Computed values

When cubic BaPbTiSnO6 in F-43m, cubic is calculated with PBE+U (remark: doubtful: the cell and its end members may not have kept one structure), the alloy formation enthalpy from the Fm-3m parent compounds Ba2TiSnO6 and Pb2TiSnO6 is -0.761 meV atom⁻¹.